Formula & Symmetry & System & Functional & Remark & Result \\
\hline
W(110) with no preadsorbed species & - & band of the Mo-O stretch of O bonded to Mo and two W (mixed with the symmetric W-O stretch of O bonded to Mo and two W; one mode per cell) at the reacting site before the step MoO2Cl* → MoO2* + Cl* (earlier: MoO2Cl2 dissociates at its bond to Cl), lateral cell size 1.1 nm² & PBEsol & other bonds also changed, which the equation doesn't show & mean length of the stretching bonds 1.950 Å \\
OsAl & Pm$\bar{3}$m & suspended (100)-oriented film, 0.75 nm in thickness,, 5-layer slab, Al-terminated on both sides & PBEsol on rescaled r2SCAN geometries & not checked against measurements & excess energy over the bulk crystal (0 K, surplus atoms referred to Al metal) 0.237 eV/atom; excess energy per nominal surface area (0 K, surplus atoms referred to Al metal) 1.06 J/m² \\
hafnium carbide (HfC) & Fm$\bar{3}$m & B bound to the Hf vacancy & RPBE on rescaled r2SCAN geometries & not checked against measurements; the lone vacancy reconstructs, with host C displaced off the lattice sites & log10 of the vacancies per host atom needed to trap half of the B (100 °C) -62.1; log10 of the vacancies per host atom needed to trap half of the B (400 °C) -34.3; log10 of the vacancies per host atom needed to trap half of the B (800 °C) -21.5 \\
the reaction CH3F* → CH3* + F* on Ir(100) & - & - & r2SCAN+rVV10//rev-vdW-DF2 & not checked against measurements & reaction energy (each species adsorbed separately) -1.06 eV \\
amorphous ternary oxide containing indium and gallium in a mole ratio of 3 to 1 & - & O atom (bonded to 2 In and 2 Ga; 3.77 Å from the defect) at interstitial H (charge -1; as a hydroxyl; nearest metals Ga at 2.3 Å, In at 2.4 Å, Ga at 2.6 Å, In at 2.6 Å and In at 3.4 Å) & LAK on r2SCAN geometries & such values missed their lab check; a learned potential made the glass; it may ionize in a larger cell; metals trap two of the electrons, and in HSE06 such forms are almost never as stable as charge +1 & quadrupole coupling C_Q of ¹⁷O 3.12 MHz \\
gallium nitride (GaN) & - & $\mathrm{S_{N}}$-$\mathrm{V_{N}}$ pair, lowest-energy structure taken separately for each charge & r2SCAN & the pair may not be bound; not checked against measurements & relaxation volume (charge +2, Fermi level at the valence band top) 12.8 Å³; relaxation volume (charge +2, Fermi level at the conduction band bottom) 24.3 Å³; slope of the formation energy with tensile biaxial strain in the (001) plane (charge +2, Fermi level at the valence band top) -266 meV/%; slope of the formation energy with tensile strain under uniaxial stress along [100] (charge +2, Fermi level at the valence band top, minimum over orientations) -114 meV/%; slope of the formation energy with tensile strain under uniaxial stress along [100] (charge +2, Fermi level at the valence band top, maximum over orientations) -69 meV/% \\
stibnite antimony trisulfide & - & point defect $\mathrm{Cu_{i}}$ & DD-RSH-CAM & a lower state may be missing; less sure for a partly filled d or f shell; this method missed its lab check & transition level above valence band (+1/-1) 1.42 eV; transition level below conduction band (+1/-1) 0.39 eV \\
amorphous ternary oxide containing indium and zinc in a mole ratio of 1 to 2 & - & O atom (neighbours Zn at 1.97 Å (which has 5 O), Zn at 2.03 Å (4 O), Zn at 2.04 Å (4 O), Zn at 2.06 Å (4 O), Zn at 2.50 Å (5 O); 2.85 Å from the defect) at an O vacancy holding one H (charge -1; as H on metal; the missing O was bonded to 4 Zn; nearest metals Zn at 1.7 Å, Zn at 1.8 Å, Zn at 2.3 Å, Zn at 3.2 Å and Zn at 3.4 Å) & LAK ΔSCF on r2SCAN geometries & not checked against measurements; a learned potential made the glass; it may ionize in a larger cell; metals trap two of the electrons, and in HSE06 such forms are almost never as stable as charge +1; includes a lasting rearrangement of the glass; without the cell's charged background, about 0.2 eV higher per unit of positive charge & core-level O 1s binding-energy shift (relative to its element's mean in the defect-free film) 0.15 eV \\
Al(CH$_{3}$)$_{3}$Cl* → Al(CH$_{3}$)$_{2}$Cl* + CH$_{3}$* on Ni(111) & - & - & harmonic transition-state theory on r2SCAN+rVV10//rev-vdW-DF2 & the same calculation in rev-vdW-DF2 missed its lab check on barriers; a bond is so stretched that an adsorbate may be little more than its pieces; a pose with a barely broken bond is lower; only an estimate, as no saddle converged & log10 of the backward rate constant in s⁻¹ (300 °C, per site at unit coverages) 9.2 \\
4H-silicon carbide & P6$_{3}$mc & $\mathrm{Sc_{Si}}$-$\mathrm{Sc_{Si}}$ pair, on two quasi-cubic Si lattice sites, total spin moment 0 μB in the 0 charge state and 1 μB in the -1 charge state, a metastable rather than ground state in the -1 charge state & r2SCAN & the spin is unsure; may be a broken-symmetry spin state; such values missed their lab check & relaxation energy (charge 0, from the geometry of charge -1) 0.16 eV; Huang Rhys factor (charge 0, from the geometry of charge -1) 2.8; effective phonon energy (charge 0, along the 0/-1 configuration coordinate) 34 meV; relaxation energy (charge -1, from the geometry of charge 0) 0.27 eV; Huang Rhys factor (charge -1, from the geometry of charge 0) 5.1; effective phonon energy (charge -1, along the 0/-1 configuration coordinate) 42 meV \\
α-Al2O3 & R-3c & Si on Al's site next to Y on Al's site, in its lowest form at each charge & HSE06 & not checked against measurements & change in formation energy at a hydrostatic volume change of -1.5% (charge -1, Fermi level at the valence band top) 575 meV; change in formation energy at a hydrostatic volume change of +1.5% (charge -1, Fermi level at the valence band top) -565 meV; change in formation energy at -2% biaxial strain in the (001) plane (charge -1, Fermi level at the valence band top) 1228 meV; change in formation energy at +2% biaxial strain in the (001) plane (charge -1, Fermi level at the valence band top) -1410 meV; change in formation energy at -1% strain under uniaxial stress along [100] (charge -1, Fermi level at the valence band top) 210 meV; change in formation energy at +1% strain under uniaxial stress along [100] (charge -1, Fermi level at the valence band top) -252 meV \\
elementary step Hf(HCl)NCl$_{3}$* → HfNCl$_{3}$* + HCl* on HfN(100) with mixed Hf/N termination & - & - & RPBE//rev-vdW-DF2 & freeing the products takes more than this barrier; only an estimate, as no saddle converged; a reactant or product has no intact minimum & activation barrier from the adsorbed reactant 0.12 eV \\
amorphous ternary oxide containing gallium and zinc in a mole ratio of 1 to 2 & - & Zn atom (neighbours O at 1.92, 1.99, 2.06 and 2.27 Å; nearest metal Ga at 2.84 Å; 2.79 Å from the defect) at interstitial H (charge +1; as a hydroxyl; nearest metals Zn at 2.3 Å, Zn at 2.5 Å, Ga at 2.6 Å, Zn at 2.8 Å and Ga at 2.9 Å) & r2SCAN ΔSCF & not checked against measurements; a learned potential made the glass; includes a lasting rearrangement of the glass; without the cell's charged background, about 0.2 eV higher per unit of positive charge & core-level Zn 2p binding-energy shift (relative to its element's mean in the defect-free film) 0.46 eV \\
mono-H-terminated Ge(100)-(2×1) (one H bonded to each dimer atom) & - & removal of one surface atom as GeH(g), lateral cell area of 1.28 nm² & r2SCAN+rVV10 & not checked against measurements; an upper bound & removal energy (at the easiest site found, with any ligands taken from the surface) 5.78 eV \\
surface reaction CH$_{3}$C(CH$_{2}$)$_{2}$NH$_{2}$_ads → CH$_{3}$C(CH)(CH$_{2}$)NH$_{2}$_ads + H_ads on single-crystal Pt(111) & - & - & rev-vdW-DF2 & - & C-H distance in the transition state (breaking bond) 1.62 Å; magnitude of the transition state's imaginary frequency (rigid slab) 832 cm-1; net Bader charge on the adsorbate in the transition state 0.14 e; zero-point correction to the forward barrier -0.16 eV \\
amorphous In-Ga-Zn-O (In:Ga:Zn = 1:4:1) & - & O atom (bonded to 1 In, 2 Ga and 1 Zn; 2.96 Å from the defect) at an O vacancy holding one H (charge +1; as H on metal; the missing O was bonded to 1 In and 2 Ga; nearest metals Ga at 1.8 Å, Ga at 1.9 Å, In at 2.4 Å, Ga at 3.2 Å and Ga at 3.5 Å) & r2SCAN & such values missed their lab check; a learned potential made the glass & quadrupole coupling C_Q of ¹⁷O -4.35 MHz; field-gradient asymmetry η 0.51 \\
molybdenum mononitride (MoN) & Pnma & B bound to the N vacancy, B uptake from B$_{2}$H$_{6}$ with H$_{2}$ evolution, at a site bordered by 6 Mo, counting the cost of creating the vacancy by moving one N to its elemental phase & PBEsol on rescaled r2SCAN geometries & not checked against measurements; the defect's cell may have distorted, which slightly raises its energy & solution energy (without zero-point energy) 1.46 eV; solution energy (with zero-point energy from r2SCAN) 1.15 eV \\
amorphous In-Ga-Zn oxide (In:Ga:Zn = 1:2:1) & - & O atom (neighbours Ga at 1.87 Å (which has 4 O), Zn at 2.08 Å (4 O), In at 2.18 Å (6 O), In at 2.40 Å (6 O); 2.6 Å from the defect) at an O vacancy (charge +2; the missing O was bonded to 1 In and 2 Ga; nearest metals In at 2.4 Å, Ga at 2.4 Å, Zn at 2.7 Å, Zn at 2.8 Å and Zn at 3.0 Å) & HSE06 ΔSCF on r2SCAN geometries & not checked against measurements; a learned potential made the glass; without the cell's charged background, about 0.2 eV higher per unit of positive charge & core-level O 1s binding-energy shift (relative to its element's mean in the defect-free film) 0.05 eV \\
titanium carbide (TiC) & Fm$\bar{3}$m & point defect $\mathrm{Rh_{Ti}}$ & optB86b-vdW on r2SCAN geometries & not checked against measurements & solution energy (against bulk Rh and bulk Ti) 3.74 eV \\
amorphous Ga$_{2}$O$_{3}$ (a-Ga$_{2}$O$_{3}$) & - & O atom (bonded to 3 Ga at 1.87 to 1.88 Å), defect-free, melt-quenched sample 8 & r2SCAN with semicore states & such values missed their lab check; a learned potential made the glass & quadrupole coupling C_Q of ¹⁷O 5.39 MHz \\
F_O in amorphous Ga-Zn oxide (Ga:Zn = 1:1) & - & site: O, original bond lengths: O–Ga 1.92 and 1.96 Å, O–Zn 2.00 and 2.21 Å & r2SCAN & a learned potential made the glass; not checked against measurements; one site in one model & Fermi level, counted upwards from the conduction band minimum, at which the ion takes two electrons and parts into a neutral O vacancy and a distant ion (charge +1) 0.70 eV \\
interstitial O near the interface of amorphous HfO2 on amorphous InGaZn4O7 & - & 0.1 Å into the amorphous HfO2 from interface 2, bonded to 1 O at charge +2, bonded to 2 Hf + 1 In at charge -2 & TASK & one site in one model; the defect moves or rebonds away from this site; its depth differs with its charge; the same calculation in HSE06 missed its lab check & effective correlation energy U (charge 0) 0.16 eV \\
Cl diffusion along the coincidence interface of Cu(111) with Ta-terminated trigonal Ta2N(0001) & - & commensurate 13:9 interface supercell, rotated 13.9°, Ta$_{2}$N strained -1.2%/-1.2% & r2SCAN & this method missed its lab check; an idealized interface & activation energy including any defect formation (along [-101]) 1.81 eV; activation energy including any defect formation (along [1-21]) 1.81 eV; activation energy in the easiest direction minus the bulk's 0.37 eV; activation energy in the easiest direction minus the bulk's, plus the segregation energy -0.57 eV \\
rearranged form of bare monoclinic ZrO2(001), after replacing 11.2 O per nm² by S & - & reaction O(surface) + 1/2 S2(g) → S(surface) + 1/2 O2(g), lateral cell area of 1.07 nm² & RPBE//r2SCAN+rVV10 & not checked against measurements; a rebuilt layer, which a real surface needn't reach & mean reaction energy (from zero up to this coverage) 2.04 eV \\
Ge_In near the a-HfO$_{2}$/a-In$_{3}$GaZn$_{2}$O$_{8}$ interface & - & layer: amorphous In$_{3}$GaZn$_{2}$O$_{8}$, distance from interface 2: 0.7 Å, bonded atoms: 6 O & HISS & one site in one model; shallow levels aren't counted & stable charge across the gap of amorphous In3GaZn2O8 1 e \\
Zn and Mo co-doped wurtzite GaN (37.5% and 12.5% of cation sites, respectively) & - & σ = 0, Ga$_{24}$Zn$_{18}$Mo$_{6}$N$_{48}$ SQS (one configuration), homogeneous P reversal, wurtzite → h-BN-like → inverted wurtzite & LDA & not checked against measurements; a structure has almost no gap, so the k-mesh may be too coarse; an electronic state is unsure & energy of the reversed state relative to the start, with the dopants left in place 10.5 meV per formula unit \\
GeH$_{2}$(OH)$_{2}$···H$_{2}$O precursor complex on the gas-phase protolysis pathway to GeH(OH)$_{3}$ + H$_{2}$ & - & 2S+1 = 1 & ωB97X-D3(BJ) & - & H-H distance (bond that the reaction forms) 3.12 Å; H-H Mayer bond order (bond that the reaction forms) 0.00 \\
CuBr(s) & F-43m & etch reaction CuBr(s) + TMEDA(g) → CuBr(TMEDA)(g) (TMEDA = tetramethylethylenediamine) & r2SCAN+rVV10 & - & overall reaction energy per atom removed 0.27 eV \\
bare Cu2O(111) & - & reacted MeSO3H (split into CH3O3S (on Cu) and H (on O)), coverage 0.81 per nm² & r2SCAN on r2SCAN+rVV10 geometries & another termination may be more stable; the surface is metastable, as it has a lower form; includes a rearrangement of the slab; other products may be lower & shift of the vacuum level by the adsorbate (relative to the adsorbate-free surface) -0.52 eV \\
wurtzite ZnO & P63mc & Cu on Zn's site next to Na on Zn's site, charge 0, spin 1, about Cs symmetry, nucleus: Na with 4 O at 2.17 to 2.25 Å, part of the defect, 3.17 Å from the atom with the most spin & r2SCAN on HSE06 geometries & the isotropic part lacks core polarization & isotropic ²³Na hyperfine coupling a -0.88 MHz; axial ²³Na hyperfine coupling b (A∥ = a + 2b) 0.65 MHz \\
organosilicate glass (SiCOH) with CH3/Si = 1/3 (Si$_{30}$C$_{10}$O$_{55}$H$_{30}$ model) & - & reaction Si-CH3 + CH3OH → Si-OCH3 + CH4 of one molecule with one Si-CH3 bond, chosen typical bond 1.83 Å, attacked Si first shell O at 1.61, 1.63, 1.65 Å plus C at 1.83 Å, leaving C 3×H + 1×Si inclined 110°, 111°, 112° to the bond & r2SCAN+rVV10 & this method missed its lab check on reaction energies; the glass is a bond-switching model & reaction energy (from the free gas and the empty glass, with the by-product removed to the gas, negative if favourable) -1.25 eV \\
fluorinated monoclinic HfO2(-111), with 18.3 F per nm² & - & reaction Hf* + F* + C2H6(g) → Hf(C2H5)* + HF(g) at a top Hf atom (originally bonded to 6 F; already out on the surface, 6.3 Å from its lattice site), in a rebuilt form of the surface, 1.31 nm² cell & r2SCAN+rVV10 & not checked against measurements; the surface has many rebuilt forms, and lower ones may exist; the surface is metastable, as it has a lower form & reaction energy of the ligand's uptake 2.41 eV \\